AlPt<sub>2</sub>Y<sub>3</sub>Mg<sub>3</sub> (10-10) surface (space group #189), d<sub>slab</sub> = 6.4 Å; DFT (PBEsol); surface energy 1.3 J/m2
Al4GaP3As2 (space group Cm), (010) surface, 3.9 Å film; HSE06 hybrid DFT; surface energy 0.7 J/m2
AlZnAsS (11-20) surface (space group #160), d<sub>slab</sub> = 7.8 Å; DFT-LDA (remark: doubtful: it includes the strain energy of another functional's geometry); surface energy 0.8 J/m2
NiIrY<sub>2</sub> (110) surface (space group #225), d<sub>slab</sub> = 11.9 Å; mBEEF (remark: doubtful: it includes the strain energy of another functional's geometry); surface energy 1.2 J/m2
Ti<sub>2</sub>FeSi<sub>2</sub> (100) surface (space group #127), d<sub>slab</sub> = 9.0 Å; r2SCAN meta-GGA (remark: doubtful); surface energy 2.4 J/m2
GaAlP2 (space group R-3m), (11-20) surface, 3.8 Å film; r2SCAN+rVV10; surface energy 1.0 J/m2
Cu<sub>3</sub>NiCo (11-20) surface (space group #160), d<sub>slab</sub> = 7.4 Å; r2SCAN meta-GGA; surface energy 2.1 J/m2
InPdPtCa (110) surface (space group #216), d<sub>slab</sub> = 7.1 Å; r2SCAN meta-GGA; surface energy 0.8 J/m2